Simulation summary

[PBEsol ΔSCF on HSE06 geometries] Al0.25Ga0.75N capped with Si3N4 on its polar surfaces, Al atom (bonded to 3 N at 1.84 Å; 0.0 Å from the defect's centre; 1.2 Å into the Al0.25Ga0.75N from the interface at the metal face (0001) of Al0.25Ga0.75N) at an Al dangling bond (backed by three N) (charge +1; 1.2 Å into the Al0.25Ga0.75N from the interface at the metal face (0001) of Al0.25Ga0.75N) in a stack (remark: atoms' shifts narrowly missed their lab check; one small model of the interface; the frozen core made Al's shifts 12% off in test molecules): ΔEB(Al 2p) relative to the same atom in the defect-free system = 1.45 eV, initial-state term of ΔEB(Al 2p) relative to the same atom in the defect-free model = 1.44 eV, final-state component of the Al 2p CLS vs. the same atom in the defect-free cell = 0.01 eV
[rev-vdW-DF2] solid Ir(C15H27Si)(C6H10) (C15H27Si has SMILES Cc1c(C)c([Si](C)(C)C(C)(C)C)[c-](C)c1C, C6H10 has SMILES C=C(C)C(=C)C), molecular crystal, space group P-1, 2 formula units per primitive cell, hypothetical packing copied from the Rh analogue: ⟨Ir–C⟩ = 2.187 angstrom, smallest intermolecular C–H separation = 2.64 angstrom, closest intermolecular H···H contact = 2.17 angstrom, closest intermolecular C···C contact = 3.62 angstrom
[ωB97X-D3(BJ)] gaseous BH2(PH3)⁻, singlet, rearranged, anion of: dihydrido(phosphine)boron: stockholder (Hirshfeld) charge on B = -0.23 e
[harmonic transition-state theory on RPBE//rev-vdW-DF2] CH3CNHCH3(ads) → CH3CNHCH2(ads) + H(ads) on NiSi(111) with mixed Ni/Si termination: base-10 logarithm of the forward reaction rate constant in s⁻¹ at 200 °C = -3.9, base-10 logarithm of the forward reaction rate constant in s⁻¹ at 300 °C = -1.0, base-10 logarithm of the forward reaction rate constant in s⁻¹ at 400 °C = 1.1, log10 of the backward rate constant in site⁻¹ s⁻¹ at 300 °C and unit coverages = -3.1
[optB88-vdW//rev-vdW-DF2] Al(CH3CH(CH2)CH3)2 adsorbed on Al-terminated Al3Ti(110) (remark: the same calculation in rev-vdW-DF2 missed its lab check; some starts fell apart, so it may be short-lived): formation energy w.r.t. Al(s) + CH4(g) + H2(g) = 3.85 eV
[r²SCAN-D4//ωB97X-D3(BJ)] gas-phase dissociative electron attachment e⁻ + CoH(chd) → Co(chd) + H⁻, chd: 1,3-cyclohexadiene (remark: not checked against measurements; a ground state's spin is unsure): thermodynamic threshold energy at 0 K = 2.44 eV
[scalar-relativistic r²SCAN] an isolated pair of neutral He and Ba atoms, lowest electronic state found, relative to the separate atoms (remark: not checked against measurements): E_int at R = 0.1 Å = 7460.1 eV, E_int at R = 0.125 Å = 5173.3 eV, E_int at R = 0.15 Å = 3794.6 eV, E_int at R = 0.2 Å = 2260.6 eV, E_int at R = 0.25 Å = 1442.0 eV, E_int at R = 0.3 Å = 963.1 eV
[r²SCAN] amorphous Ga-Zn-O with Ga:Zn = 1:1, Zn atom (neighbours O at 1.88, 1.90, 2.05 and 2.23 Å; nearest metal Zn at 3.01 Å; 3.4 Å from the defect) at an O vacancy holding one H (charge 0; as H on metal; the missing O was bonded to 2 Ga and 1 Zn; nearest metals Zn at 1.8 Å, Ga at 1.9 Å, Zn at 2.5 Å, Ga at 2.8 Å and Ga at 3.3 Å) (remark: not checked against measurements; a learned potential made the glass; the isotropic part lacks core polarization; this form is never the stable one in HSE06): isotropic part of the ⁶⁷Zn hyperfine interaction = 10.9 MHz, ⁶⁷Zn hyperfine coupling Axx (smallest-magnitude principal value) = 10.1 MHz, intermediate-magnitude principal component of the zinc-67 hyperfine interaction = 10.6 MHz, largest-magnitude ⁶⁷Zn A-tensor principal component = 11.9 MHz
[optB88-vdW//r²SCAN+rVV10] bare Cu(111) surface, reaction [C2F3O2]* + HfCp(NMe2)3 → NMe2* + [C2F3O2]Hf(C5H5)(NMe2)2* (HfCp(NMe2)3 = (cyclopentadienyl)tris(dimethylamido)hafnium) at a full inhibitor layer of CF3COOH (bound by CF3COOH → C2O2F3* + ½ H2; 6.1 per nm²), 1.48 nm² cell (remark: not checked against measurements; a surface atom is drawn up, over an unknown barrier; an unconfirmed saddle; its electronic state is in doubt): transition-state level, with the zero of energy at the separated reactants = 0.57 eV
[ωB97M-V//ωB97X-D3(BJ)] gas-phase dissociation Ru(Me-amd)2 → Ru(Me-amd) + Me-amd, Me-amd: N,N'-dimethylacetamidinato (remark: not checked against measurements; a ground state's spin is unsure): BDE at 0 K = 4.43 eV
[rev-vdW-DF2] cleavage of one H atom from adsorbed CH2C(O)CHCCH to form CH2C(O)CHCC* and H* on the Sc/Si termination of ScSi(010) (axes chosen so that c < a < b) (remark: this method missed its lab check): energy barrier for the surface reaction from the adsorbed initial state = 1.10 eV
[r²SCAN+rVV10] N on S's site in free-standing monolayer MoS2 (2H) under 4% biaxial tension (remark: a lower bound, as the guest's own compounds aren't counted; not checked against measurements): E_f (q = 0, Mo-rich, μ_N from N2 gas) = 0.83 eV, E_f (q = 0, S-rich, μ_N from N2 gas) = 2.14 eV